{"compound": "MnCo4Ni4(100) surface", "space_group": "I4/mmm", "system": "thickness t = 14.8 Å", "method": "HSE12", "density of states within about 0.2 eV of the Fermi level [states/eV per atom]": 0.147, "spin polarisation near the Fermi level [%]": 46.47, "largest spin moment on one atom [μB]": 3.970}
{"compound": "Nb2Si(101) surface", "space_group": "I4/mcm", "system": "thickness t = 5.9 Å", "method": "DFT (r2SCAN)", "density of states within about 0.2 eV of the Fermi level [states/eV per atom]": 0.811}
{"compound": "PdNi2Sn4(110) surface", "space_group": "C2/m", "system": "thickness t = 11.6 Å", "method": "r²SCAN+rVV10", "density of states within about 0.2 eV of the Fermi level [states/eV per atom]": 0.546}
{"compound": "TiTaNbRu3(110) surface", "space_group": "P4mm", "system": "thickness t = 4.3 Å", "method": "vdW-DF2", "density of states within about 0.2 eV of the Fermi level [states/eV per atom]": 0.812}
{"compound": "Ti5Ru4Cu", "space_group": "P4/m", "system": "(101) surface, 11.1 Å film", "method": "HISS", "density of states within about 0.2 eV of the Fermi level [states/eV per atom]": 0.455}
{"compound": "Mg2PtAg3O6", "space_group": "C2/m", "system": "(100) surface, 7.6 Å film", "method": "hybrid DFT (HSE06)", "density of states within about 0.2 eV of the Fermi level [states/eV per atom]": 0.279}
{"compound": "Sc2NbZn(110) surface", "space_group": "P4/mmm", "system": "thickness t = 6.5 Å", "method": "HSE03", "density of states within about 0.2 eV of the Fermi level [states/eV per atom]": 0.830}
{"compound": "Sc2ZnGa", "system": "(110) thin film, thickness ≈ 9 Å, Au substituted for the outermost Ga", "method": "DFT (r2SCAN)", "density of states within about 0.2 eV of the Fermi level [states/eV per atom]": 0.711}
{"compound": "TiTa4Nb5", "space_group": "P4/mmm", "method": "HSEsol+SOC", "density of states within about 0.2 eV of the Fermi level [states/eV per atom]": 1.270}
{"compound": "ScRu2Ga2(100) surface", "space_group": "P4/mbm", "system": "thickness t = 3.5 Å", "method": "r²SCAN+SOC", "density of states within about 0.2 eV of the Fermi level [states/eV per atom]": 0.550}
{"compound": "In6Al7(10-11) surface", "space_group": "R-3m", "system": "thickness t = 4.8 Å", "method": "DFT (PBEsol)", "density of states within about 0.2 eV of the Fermi level [states/eV per atom]": 0.582}
{"compound": "Ta2VFe(110) surface", "space_group": "Fm-3m", "system": "thickness t = 8.7 Å", "method": "DFT (r2SCAN)", "density of states within about 0.2 eV of the Fermi level [states/eV per atom]": 1.134}